DFT results

## (101)-oriented α-cristobalite SiO2 with surface concentrations of 2.4 × 10¹⁴ OSi(CH3)3/cm² and 2.4 × 10¹⁴ OH/cm², surface C atom (bonded to 3 H, and to C of the adsorbate; 2.0 Å above the adsorbate-free surface's top heavy atom) beside reacted NiCp2 (turned into C11H13Ni (with CH3 from the slab, on Si)), θ = 0.61 nm⁻²
r²SCAN+rVV10 results
remark: one of several forms of this termination; other products may be lower
C–H bond length: 1.09 Å
d(C_surf–C_ads): 1.53 Å

## clean In0.5Ga0.5As(110) surface, C atom (bonded to H, O and 2 C) of intact adsorbed iPrOH, θ = 0.69 nm⁻²
r²SCAN+rVV10 results
remark: the alloy is an ordered stand-in
C–H bond length: 1.09 Å
C–O bond length: 1.46 Å
carbon–carbon bond length: 1.51 Å
vertical position with respect to the top non-H surface atom prior to adsorption: 2.3 Å

## clean monoclinic HfO2(001) surface, C atom (in CHO2; bonded to H and 2 O) of reacted HCOOH (split into CHO2 (on Hf) and H (on O)), θ = 0.95 nm⁻²
r²SCAN+rVV10 results
remark: the surface is metastable, as it has a lower form; other products may be lower
C–H bond length: 1.09 Å
minimum bond distance r_min(C–O): 1.24 Å
longest C–O bond: 1.28 Å
vertical position with respect to the top non-H surface atom prior to adsorption: 1.1 Å

## bare Al(111), C atom (in C6H7; bonded to 3 H and C) of reacted Pt(MeCp)Me3 (split into C3H9Pt (on Al) and C6H7 (on Al)), coverage 0.91 per nm²
r²SCAN+rVV10 results
remark: other products may be lower
C–H bond length: 1.09 Å
carbon–carbon bond length: 1.49 Å
vertical position with respect to the top non-H surface atom prior to adsorption: 4.1 Å

## hydroxylated anatase TiO2(001) at a terminal OH coverage of 4.7 nm⁻², C atom (in C6H15O3Ti; bonded to 3 H and C; one of 3 alike) of the adsorbed product of the step O-H* + Ti(OEt)4 → O-Ti(OEt)3* + EtOH, θ = 0.78 nm⁻²
r²SCAN+rVV10 results
remark: the real surface's full reconstruction is left out; the product may have lower forms
C–H bond length: 1.09 Å
carbon–carbon bond length: 1.51 Å
vertical position with respect to the top non-H surface atom prior to adsorption: 2.7 Å

## (2×2)-O_fcc/Ir(111) at θ_O = 0.25, C atom (bonded to 3 H and Si; one of 3 alike) of intact adsorbed SiMe3(OH), θ = 0.98 nm⁻²
r²SCAN+rVV10 results
C–H bond length: 1.09 Å
C–Si bond length: 1.85 Å
vertical position with respect to the top non-H surface atom prior to adsorption: 2.3 Å

## (0001) face of ruthenium with 25% of its hcp hollows filled by oxygen in a 2×2 superstructure, C atom (bonded to 3 H and C; one of 8 alike) of intact adsorbed Hf(NEt2)4, θ = 0.57 nm⁻²
r²SCAN+rVV10 results
C–H bond length: 1.09 Å
carbon–carbon bond length: 1.53 Å
vertical position with respect to the top non-H surface atom prior to adsorption: 6.0 Å

## Ge(100)-(2×1) with one OH and one H coadsorbed on each dimer in a non-alternating arrangement along the row, C atom (in C2H5Zn; bonded to 3 H and C) of the adsorbed product of the step O-H* + ZnEt2 → O-ZnEt* + C2H6, θ = 0.78 nm⁻²
r²SCAN+rVV10 results
remark: the product may have lower forms
C–H bond length: 1.09 Å
carbon–carbon bond length: 1.53 Å
vertical position with respect to the top non-H surface atom prior to adsorption: 2.1 Å

## W(110)-(2×1)-O (θ = 1/2, 3-fold hollow sites), C atom (in C6H14N; bonded to H, N and 2 C; C-N 1.51 Å, C-C 1.53 Å) of the adsorbed product of the step SiH3(NiPr2) → SiH3* + NiPr2*, θ = 0.88 nm⁻²
r²SCAN+rVV10 results
remark: the product may have lower forms
C–H bond length: 1.10 Å
vertical position with respect to the top non-H surface atom prior to adsorption: 1.8 Å

## bare Mo(110), C atom (in CH3Zn; bonded to 3 H and Zn) of reacted ZnMe2 (split into CH3Zn (on Mo) and CH3 (on Mo)), coverage 0.89 per nm²
r²SCAN+rVV10 results
remark: other products may be lower
C–H bond length: 1.09 Å
C–Zn bond length: 1.95 Å
vertical position with respect to the top non-H surface atom prior to adsorption: 4.1 Å

## hydroxyl-covered monoclinic ZrO2(-111) with a bridging OH density of 4.5 × 10¹⁴ cm⁻², C atom (in C12H10Co2O6; bonded to H, C and 2 Co) of reacted dicobalt hexacarbonyl tert-butylacetylene (rearranged), θ = 0.75 nm⁻²
r²SCAN+rVV10 results
remark: other products may be lower
C–H bond length: 1.09 Å
carbon–carbon bond length: 1.42 Å
minimum bond distance r_min(C–Co): 1.93 Å
longest C–Co bond: 1.98 Å
vertical position with respect to the top non-H surface atom prior to adsorption: 3.5 Å

## bare Cu(111), C atom (bonded to 3 H and C) of intact adsorbed RuCpEt(CO)2, coverage 1.14 per nm²
r²SCAN+rVV10 results
C–H bond length: 1.10 Å
carbon–carbon bond length: 1.51 Å
vertical position with respect to the top non-H surface atom prior to adsorption: 3.1 Å